Computed values

Task: estimate the r2SCAN+rVV10 result for a top Pd atom (originally bonded to 4 Cl) carrying 2 acac (the surface has 2 Cl fewer) on α-PdCl2(110) (1.55 nm² cell) (remark: a state may be metastable).
Answer: q_Bader(Pd) 0.97 e, total Bader charge of the ligands -0.63 e, outward movement of the Pd atom 1.52 Å, length of the shortest bond between Pd and a surface atom 2.31 Å and number of surface bonds retained by the Pd atom 1